Calculated properties

- tetragonal HgSnBi2 [I-42d]: optB86b-vdW density of electronic states g(E) within roughly 0.4 eV on either side of the Fermi level 0.243 states/eV per atom
- TiTa2C3 [C2/m]: DFT-r2SCAN density of electronic states g(E) within roughly 0.4 eV on either side of the Fermi level 0.290 states/eV per atom
- tetragonal Ru3InSiGe [I4/mmm]: DFT (LDA) density of electronic states g(E) within roughly 0.4 eV on either side of the Fermi level 0.495 states/eV per atom
- hexagonal SrMg2Ag3 [P6/mmm]: DFT-HSE06 density of electronic states g(E) within roughly 0.4 eV on either side of the Fermi level 0.389 states/eV per atom
- monoclinic NiSbAs [P2_1/c], same cell size and shape as IrSbAs: DFT-PBEsol density of electronic states g(E) within roughly 0.4 eV on either side of the Fermi level 0.528 states/eV per atom
- WZr3Se4Te4 [P3m1], on the lattice of WMo3Se4Te4: DFT-HSE06 density of electronic states g(E) within roughly 0.4 eV on either side of the Fermi level 0.529 states/eV per atom
- orthorhombic LaCuZn2Ge [Fmm2]: DFT-r2SCAN density of electronic states g(E) within roughly 0.4 eV on either side of the Fermi level 0.373 states/eV per atom, maximum zone-centre phonon frequency ω_max of the modelled cell 225.8 1/cm
- tetragonal FeCoPt2 [P4/mmm]: DFT-PBEsol density of electronic states g(E) within roughly 0.4 eV on either side of the Fermi level 0.872 states/eV per atom, spin polarization near the Fermi level -38.17 %, maximum zone-centre phonon frequency ω_max of the modelled cell 257.8 1/cm, maximum site-projected spin moment 3.025 μB
- monoclinic Zr4AuIn [P2/m]: HISS density of electronic states g(E) within roughly 0.4 eV on either side of the Fermi level 0.624 states/eV per atom
- orthorhombic CrNbHfN3 [Imm2]: DFT-HSE06 density of electronic states g(E) within roughly 0.4 eV on either side of the Fermi level 0.280 states/eV per atom, spin polarization near the Fermi level 13.29 %, maximum site-projected spin moment 2.829 μB
- orthorhombic Fe3GaGe2 [Cmmm]: DFT-r2SCAN density of electronic states g(E) within roughly 0.4 eV on either side of the Fermi level 0.449 states/eV per atom, spin polarization near the Fermi level -18.42 %, maximum site-projected spin moment 2.257 μB
- monoclinic HfV3S3Se5 [Pm]: DFT-r2SCAN density of electronic states g(E) within roughly 0.4 eV on either side of the Fermi level 0.450 states/eV per atom, spin polarization near the Fermi level 75.31 %, maximum site-projected spin moment 1.396 μB